Computed values

Crystal; Case; Method; Remark; (+6/+5) charge transition level above the VBM of amorphous InGa₃Zn₂O₈ [eV]
substitutional N on an O site with added H near the amorphous Al₂O₃/amorphous InGa₃Zn₂O₈ interface; 0.2 Å into the a-InGa₃Zn₂O₈ from interface 1; HSE06; "one site in one model; a metastable level; the passivant doesn't stay bonded at the defect; includes a wider rearrangement of the stack; an unsure charge correction; its depth differs with its charge; this method missed its lab check"; 1.85